DFT results

Calculations on La-doped tetragonal (P42/nmc) ZrO2 with La on 6.25% of cation sites and compensating vacancies on 1.56% of O sites (clamped to the polar phase's (001) plane at -1% biaxial strain, in its own lowest orientation, one quasi-random Zr30La2O63 cell) with r²SCAN+rVV10 yield an effective coordination number of La of 7.2, a mean bond length of La of 2.409 Å, an effective coordination number of Zr of 6.5, a mean bond length of Zr of 2.145 Å, an effective coordination number of O of 3.3 and a mean bond length of O of 2.154 Å.
With r²SCAN+rVV10, we obtain for tetragonal (P42/nmc) Hf0.5Zr0.5O2 with La on 12.5% of the cation sites and W on 6.25% of the cation sites (stress-free, one quasi-random Hf13Zr13La4W2O64 cell) (remark: the tetragonal cell is distorted, and is tetragonal only on average) an effective coordination number of La of 7.6, a mean bond length of La of 2.431 Å, an effective coordination number of Hf of 6.0, a mean bond length of Hf of 2.102 Å, an effective coordination number of Zr of 6.6 and a mean bond length of Zr of 2.157 Å.
Calculations on monoclinic (P21/c) HfO2 with La on 6.25% of the cation sites and compensating vacancies on 1.56% of the O sites (clamped to the polar phase's (001) plane at -3% biaxial strain, in its own lowest orientation, one quasi-random Hf30La2O63 cell) with r²SCAN+rVV10 yield an effective coordination number of La of 5.8, a mean bond length of La of 2.333 Å, an effective coordination number of Hf of 6.5, a mean bond length of Hf of 2.101 Å, an effective coordination number of O of 3.3 and a mean bond length of O of 2.105 Å.
Calculations on La-doped tetragonal (P42/nmc) Hf0.5Zr0.5O2 with La on 6.25% of cation sites and compensating vacancies on 1.56% of O sites (clamped to the polar phase's (111) plane at +2% biaxial strain, in its own lowest orientation, one quasi-random Hf15Zr15La2O63 cell) with r²SCAN+rVV10 (remark: the tetragonal cell is distorted, and is tetragonal only on average) yield an effective coordination number of La of 7.1, a mean bond length of La of 2.419 Å, an effective coordination number of Hf of 6.4, a mean bond length of Hf of 2.129 Å, an effective coordination number of Zr of 6.4 and a mean bond length of Zr of 2.141 Å.
With r²SCAN+rVV10, we obtain for La-doped tetragonal (P42/nmc) HfO2 with La on 12.5% of cation sites and compensating vacancies on 3.12% of O sites (stress-free, one quasi-random Hf28La4O62 cell) (remark: the tetragonal cell is distorted, and is tetragonal only on average; nearer to cubic than to tetragonal) an effective coordination number of La of 7.6, a mean bond length of La of 2.439 Å, an effective coordination number of Hf of 6.7, a mean bond length of Hf of 2.139 Å, an effective coordination number of O of 3.3 and a mean bond length of O of 2.155 Å.
With r²SCAN+rVV10, we obtain for ZrO2:La,Ta (6.25 and 6.25 cat%, respectively) in the monoclinic P21/c phase (stress-free, one quasi-random Zr28La2Ta2O64 cell) an effective coordination number of La of 6.7, a mean bond length of La of 2.358 Å, an effective coordination number of Zr of 6.7, a mean bond length of Zr of 2.145 Å, an effective coordination number of Ta of 6.5 and a mean bond length of Ta of 2.046 Å.
Calculations on tetragonal (P42/nmc) HfO2 with La on 6.25% of the cation sites and Nb on 6.25% of the cation sites (stress-free, one quasi-random Hf28La2Nb2O64 cell) with r²SCAN+rVV10 (remark: the tetragonal cell is distorted, and is tetragonal only on average) yield an effective coordination number of La of 7.7, a mean bond length of La of 2.412 Å, an effective coordination number of Hf of 6.6, a mean bond length of Hf of 2.137 Å, an effective coordination number of Nb of 4.4 and a mean bond length of Nb of 1.922 Å.
Calculations on polar o-HfO2 co-doped on the cation sublattice with La (6.25%) and Mo (3.12%) (stress-free, one quasi-random Hf29La2MoO64 cell) with r²SCAN+rVV10 yield an effective coordination number of La of 6.8, a mean bond length of La of 2.368 Å, an effective coordination number of Hf of 6.7, a mean bond length of Hf of 2.132 Å, an effective coordination number of Mo of 5.7 and a mean bond length of Mo of 1.947 Å.
Calculations on t-ZrO2 (space group P42/nmc) co-doped with 3.12% La and 3.12% Gd on cation sites plus 1.56% compensating V_O per O site (stress-free, one quasi-random Zr30LaGdO63 cell) with r²SCAN+rVV10 yield an effective coordination number of La of 7.5, a mean bond length of La of 2.439 Å, an effective coordination number of Zr of 6.6, a mean bond length of Zr of 2.153 Å, an effective coordination number of Gd of 7.8 and a mean bond length of Gd of 2.352 Å.
Calculations on La-doped anatase TiO2 with 2 La substituting for Ti and 1 oxygen vacancy per 24 formula units (lowest arrangement found, stress-free, space group Pmm2) with r²SCAN+rVV10 (remark: not checked against measurements; the anatase cell is partly reconstructed; its symmetry isn't settled) yield an effective coordination number of La of 7.5, a largest displacement of La from its ideal site of 2.05 Å and a largest displacement of O from its ideal site of 1.17 Å.
With r²SCAN+rVV10, we obtain for La-doped monoclinic Hf0.5Zr0.5O2 (P21/c) with La on 12.5% of cation sites and charge-compensating vacancies on 3.12% of O sites (clamped to the polar phase's (001) plane at -2% biaxial strain, in its own lowest orientation, one quasi-random Hf14Zr14La4O62 cell) an effective coordination number of La of 6.5, a mean bond length of La of 2.379 Å, an effective coordination number of Hf of 6.3, a mean bond length of Hf of 2.103 Å, an effective coordination number of Zr of 6.4 and a mean bond length of Zr of 2.120 Å.
With r²SCAN+rVV10, we obtain for perovskite SrTiO3 with 1 Sr replaced by La and 1 Ti by Al in a supercell of 4 formula units (lowest arrangement found, (110) film at 0% biaxial strain, space group P1) (remark: not checked against measurements; for one orientation of the dopants; its symmetry isn't settled) an effective coordination number of La of 11.1, a largest displacement of La from its ideal site of 0.09 Å, a mean bond length of Ti of 1.946 Å, a shortest bond of Ti of 1.917 Å, an effective coordination number of Ti of 6 and a largest displacement of Ti from its ideal site of 0.03 Å.
Calculations on monoclinic (P21/c) ZrO2 with La on 6.25% of the cation sites, Si on 3.12% of the cation sites and compensating vacancies on 1.56% of the O sites (stress-free, one quasi-random Zr29La2SiO63 cell) with r²SCAN+rVV10 (remark: the monoclinic phase is strongly distorted) yield an effective coordination number of La of 6.5, a mean bond length of La of 2.375 Å, an effective coordination number of Zr of 6.4, a mean bond length of Zr of 2.134 Å, an effective coordination number of Si of 4.0 and a mean bond length of Si of 1.663 Å.
With r²SCAN+rVV10, we obtain for t-Hf0.5Zr0.5O2 (space group P42/nmc) co-doped with 6.25% La and 3.12% Si on cation sites plus 1.56% compensating V_O per O site (stress-free, one quasi-random Zr15Hf14La2SiO63 cell) an effective coordination number of La of 7.8, a mean bond length of La of 2.429 Å, an effective coordination number of Hf of 6.7, a mean bond length of Hf of 2.140 Å, an effective coordination number of Zr of 6.5 and a mean bond length of Zr of 2.143 Å.
With r²SCAN+rVV10, we obtain for polar orthorhombic (Pca21) HfO2 with La on 6.25% of the cation sites and Ta on 6.25% of the cation sites (stress-free, one quasi-random Hf28La2Ta2O64 cell) an effective coordination number of La of 6.8, a mean bond length of La of 2.365 Å, an effective coordination number of Hf of 6.7, a mean bond length of Hf of 2.134 Å, an effective coordination number of Ta of 6.5 and a mean bond length of Ta of 2.045 Å.
With r²SCAN+rVV10, we obtain for non-polar orthorhombic (Pbcn) HfO2 with La on 3.12% of the cation sites, Sc on 3.12% of the cation sites and compensating vacancies on 1.56% of the O sites (stress-free, one quasi-random Hf30LaScO63 cell) an effective coordination number of La of 5.5, a mean bond length of La of 2.374 Å, an effective coordination number of Hf of 5.8, a mean bond length of Hf of 2.078 Å, an effective coordination number of Sc of 5.8 and a mean bond length of Sc of 2.123 Å.